crystal	system	functional	remark	result
amorphous InGaZnO4	O atom (bonded to 1 In and 2 Ga; 3.95 Å from the defect) at an O vacancy holding two H (charge 0; as two H on metals; the missing O was bonded to 1 In, 1 Ga and 1 Zn; nearest metals Ga at 1.9 Å, Zn at 2.3 Å, In at 2.5 Å, Ga at 2.8 Å and Ga at 3.1 Å)	LAK on r2SCAN geometries	such values missed their lab check; a learned potential made the glass; includes a lasting rearrangement of the glass	¹⁷O QCC (C_Q) 3.99 MHz
α-cristobalite SiO2(101) with 2.4 -OSi(CH3)3 nm⁻² and 2.4 OH nm⁻²	etch step (*O)Si(CH3)3 + COF2(g) → (*O)SiF(CH3)2 + CH3(COF)(g) (COF2 replacing CH3), 1.63 nm² cell	RPBE//r2SCAN+rVV10	r2SCAN+rVV10 missed its lab check on barriers; the saddle may be that of another motion	barrier height measured from the adsorbed state 1.61 eV; TS energy relative to separated reactants 1.95 eV; transition-state energy relative to the adsorbed products 3.84 eV; maximum energy climb along the path through desorption, from any state to a later one 1.95 eV
slab model of the orthorhombic Pca21 HfO2 (111) surface (free-standing, 4 cation layers)	polar axis c, with 4 H2O taken up on each face and 1 × (H⁺ taken off on the positive face and H⁺ added on the negative face) per 45 Å² cell	one-shot HSE06 on r2SCAN+rVV10 orbitals and geometries	not checked against measurements; some molecules are loosely bound and turn easily; sensitive to the arrangement of H; the k-mesh can miss a band edge	ionization energy at the positive polar face 6.94 eV; E_vac − E_VBM at the negative polar surface 6.00 eV
clean Ru(0001)	reaction [C6H17N2Si]* + Hf(OtBu)4 → OtBu* + [C6H17N2Si]Hf(OtBu)3* (Hf(OtBu)4 = tetrakis(tert-butoxo)hafnium) at a full inhibitor layer of bis(dimethylamino)dimethylsilane (bound by SiMe2(NMe2)2 → SiC6H17N2* + ½ H2; 1.9 per nm²), less one molecule per cell,, 1.57 nm² cell, gas at 10 Pa	transition-state theory on r2SCAN+rVV10	not checked against measurements; from a constrained structure, not a true saddle; the final products' energy is unknown; with estimated vibrations	log10 of net reaction events per site per second at 150 °C, disregarding competing reactions -24.2; log10 of net reaction events per site per second at 250 °C, disregarding competing reactions -20.5; log10 of net reaction events per site per second at 350 °C, disregarding competing reactions -18.1